First-principles data

formula & system & theory & remark & net Mo growth per cycle at 200 °C [atoms/nm²] & net Mo growth per cycle at 300 °C [atoms/nm²] & net Mo growth per cycle at 400 °C [atoms/nm²] \\
\hline
thermal ALD of molybdenum films on Mo(110) from Mo(CH2CHCH2)4, with NH3 as the second reactant & doses: 10 Pa for 2 s then 100 Pa for 10 s, with 5 s purges & a mean-field microkinetic model on r2SCAN+rVV10//rev-vdW-DF2 (worse than guessing on published processes) & this model missed its lab check; the precursor already loosens a ligand as it lands; the model has no sink for the precursor's carbon, so any that stays limits growth; no growth of Mo, with solid C favoured; that may be false, as this functional puts deposition too far uphill & 0.00 & 0.00 & 0.00 \\